First-principles data

Crystal	Case	Method	Remark	l = 0 component of the spin population in the atom's PAW augmentation sphere [electrons]	p spin population ρp inside the atom's PAW sphere [electrons]	Spin-up minus spin-down d occupation in the atom's PAW sphere [electrons]
non-crystalline InGaZnO4	In atom (neighbours O at 2.13, 2.13, 2.21, 2.21 and 2.26 Å; nearest metal Zn at 3.11 Å; 4.39 Å from the defect) at an O vacancy holding two H (charge +1; as H2; the missing O was bonded to 2 In and 1 Ga; nearest metals In at 2.1 Å, Ga at 2.3 Å, In at 3.0 Å, Ga at 3.7 Å and Ga at 3.8 Å)	LAK on r²SCAN geometries	a learned potential made the glass; it may ionize in a larger cell; this form is never the stable one in HSE06	0.003	0.000	0.000